DFT results

1. reaction Ni(iPr-amd)2* → Ni(CH3CH(CH2)NC(CH3)NCH(CH3)CH3)(iPr-amd)* + H* on Al/Ni-terminated NiAl(110), iPr-amd: N,N'-diisopropylacetamidinate: rev-vdW-DF2 (remark: this method missed its lab check) activation barrier from the adsorbed reactant 0.97 eV, energy of the transition state relative to the gas-phase reactant -1.10 eV
2. cubic In$_{2}$O$_{3}$, Al$_\text{i}$, [defect] = 1×10²⁰ cm⁻³, q = +3, ignoring scattering from mobile carriers: PBEsol (partly with r2SCAN force constants) + T-matrix and Boltzmann transport (remark: the same calculation in r2SCAN missed its lab check on dopants that give free carriers; the defect's scattering is probably a little low) lattice thermal conductivity at 200 K 11.7 W/(m K), lattice thermal conductivity at 400 K 6.57 W/(m K), lattice thermal conductivity at 600 K 4.83 W/(m K)
3. monoclinic HfO$_{2}$ (P2$_{1}$/c), P$_\text{O}$, at the O site with 3 Hf neighbors (average distance 2.08 Å), spin moment 0 μB in the +1 charge state and 1 μB in the 0 charge state: DD-r2SCAN (remark: it has rearranged away from the named sites; a lower electronic state was found; one charge is never the lowest (negative U); other motions may carry the capture; the carrier changes its orbital on the way; the host also self-traps holes; such barriers missed their lab check, and real ones can be far lower) Marcus capture barrier (hole capture at charge 0) 0.47 eV
4. the reaction CHCO* + O* → CCO* + OH* on Cu(111): r2SCAN+rVV10//rev-vdW-DF2 (remark: the same calculation in rev-vdW-DF2 missed its lab check) activation barrier from the separately adsorbed reactants 0.54 eV